Calculated properties

compound, space group, method, remark, enthalpy of formation [eV per atom]
Ta4VGe3, I4/mcm, hybrid DFT (HSE06), doubtful: it includes the strain energy of another functional's geometry, -0.49
BaPt₂As, I4̄2d, PET-OMAD-S (machine-learned potential), -, -0.69